First-principles data

According to HSE06, YVN2 (space group P63/mmc) (remark: doubtful: the gap is so narrow that the bands may be inverted) has a direction-averaged hole mass mh (harmonic mean) of 0.254 m0.
According to r²SCAN, SrYAgSeTe2 (space group #63) has a direction-averaged hole mass mh (harmonic mean) of 0.383 m0 and a maximum zone-centre vibrational frequency of the computational cell of 172.2 cm^-1.
At the MGGAC level, digallium pentatelluride (space group #12) shows a direction-averaged hole mass mh (harmonic mean) of 0.334 m0.
At the LAK level, Be3MgS2Se2 (space group #160) shows a direction-averaged hole mass mh (harmonic mean) of 0.636 m0.
According to r²SCAN, La3MoO6 (space group #148) (remark: not the ground state; doubtful) has a direction-averaged hole mass mh (harmonic mean) of 3.903 m0.
According to PBEsol, RbCdSbBr3Cl3 (space group #1) (remark: doubtful) has a direction-averaged hole mass mh (harmonic mean) of 3.730 m0.
According to PBEsol, Rb2LiBi (space group #63) (remark: doubtful) has a direction-averaged hole mass mh (harmonic mean) of 1.982 m0.
According to r²SCAN, CdHgZn2Se4 (space group P3m1) has a direction-averaged hole mass mh (harmonic mean) of 0.211 m0.
According to PBEsol, Y2SnSe4 (space group C2/m) has a direction-averaged hole mass mh (harmonic mean) of 0.645 m0, a GH of 20.81 GPa, a Hill-averaged Young's modulus of 53.94 GPa, a Poisson's ratio from the Hill-averaged bulk and shear moduli of 0.296 and an aggregate compressional wave velocity VP of 3.768 km/s.
According to rev-vdW-DF2, K2PtS2 (space group #36) has a direction-averaged hole mass mh (harmonic mean) of 1.893 m0.
At the PBEsol+U+D3 level, LuAuO2 (space group #194) shows a direction-averaged hole mass mh (harmonic mean) of 0.663 m0.
At the optB88-vdW level, RbKMgCl4 (space group I4mm) shows a direction-averaged hole mass mh (harmonic mean) of 2.296 m0.
According to mBJ, Ga3Al2N4P (space group Cm) (remark: doubtful) has a direction-averaged hole mass mh (harmonic mean) of 0.445 m0.
At the PBEsol level, LiCd2InTeSe3 (space group #8) shows a direction-averaged hole mass mh (harmonic mean) of 0.276 m0, a GH of 13.72 GPa, a Hill-averaged Young's modulus of 36.77 GPa, a maximum zone-centre vibrational frequency of the computational cell of 337.7 cm^-1, a ΔE_mix vs. I-42m LiCd2InTe4 and I-42m LiCd2InSe4 of 5.882 meV atom⁻¹ and a Poisson's ratio from the Hill-averaged bulk and shear moduli of 0.340.
At the TASK level, Zn4S2SeTe (space group #8) shows a direction-averaged hole mass mh (harmonic mean) of 0.431 m0.
According to PBEsol, Cs3Li3Bi2 (space group #166) (remark: doubtful) has a direction-averaged hole mass mh (harmonic mean) of 1.155 m0.